{"formula": "initially bare monoclinic HfO2(-111), then modified (added HF: 0.8 per nm²)", "case": "recoil ejection of F from the surface, kick along the outward normal to the F atom, which has 2 F-Hf bonds to the surface and lies 0.81 Å below the highest atom, 1.31 nm² cell at 0 K", "xc": "r2SCAN molecular dynamics", "remark": "not checked against measurements; the fragment may still share charge with the slab where its flight was stopped", "estimated residual outward kinetic energy of F after escape, for a recoil energy of 8.47 eV [eV]": 0.08}